First-principles data

r2SCAN meta-GGA run on SmAgAs2 in Pnma finished: stiffness matrix element C44 = 67.9 GPa, stiffness matrix element C55 = 44.1 GPa, stiffness matrix element C66 = 44.1 GPa
r2SCAN+rVV10 shifted to the HSE06 gap run on CsScP2Se4S3 in C2 finished: long-wavelength refractive index = 2.34, high-frequency dielectric constant ε_∞ = 5.46, RI at 589 nm = 2.50, long-wavelength refractive-index anisotropy = 0.113, birefringence at a wavelength of 589 nm = 0.176, threshold energy for direct absorption of 1 per micrometer = 2.62 eV
r2SCAN meta-GGA run on Y3AgAl3Sn2 in P-62m finished: Y-4d N(E_F) per eV per Y atom = 0.61, Ag-4d N(E_F) per eV per Ag atom = 0.092, Al-3p N(E_F) per eV per Al atom = 0.20, Sn-5s N(E_F) per eV per Sn atom = 0.019, Sn-5p N(E_F) per eV per Sn atom = 0.24
r2SCAN meta-GGA run on Ti4Ta2Ge5 in Ibam finished: volume = 16 A^3/atom
r2SCAN meta-GGA run on Y3Mg3Pd2Pt in P-62m finished: shear modulus = 22.6 GPa, elastic modulus (E) = 62.0 GPa, Poisson's ratio = 0.37, calculated density = 6.40 g/cm3, inverse volume compressibility = 80.2 GPa, universal anisotropy index A^U = 0.11
r2SCAN meta-GGA run on VMn2As in Fm-3m finished: ΔH_f = -0.1 eV per atom
HSE06 hybrid DFT run on Cs4Mo5O15(P2O7) in C2221 finished: calculated bandgap energy = 4.8 eV
r2SCAN meta-GGA run on ordered Pd3Te0.5Se0.5 in Amm2 finished: unscreened plasma energy of the conduction electrons = 3.89 eV, unscreened plasma energy (minimum over polarisation directions) = 2.97 eV, localised surface plasmon Q factor (−ε_1/ε_2) for 633 nm light = 0.17, total solar absorptance of an opaque surface = 40 %, light transmittance τ_v of a 10 nm layer = 28 %, width of the photon-energy range with hyperbolic dispersion = 0.00 eV
r2SCAN meta-GGA run on BaIrPd2Ga4 in R-3m, 193Ir Mössbauer spectrum finished: Ir Mössbauer isomer shift with respect to iridium metal = -0.69 mm/s
r2SCAN meta-GGA run on Na4LiBiO5 in C2/m finished: ΔH_f = -1.6 eV per atom
HSE06 hybrid DFT run on TaVSe3 in C2/m finished: calculated min. direct gap = 0.20 eV
r2SCAN meta-GGA run on Sr2IrSi2 in C2/m finished: ΔH_f = -0.6 eV per atom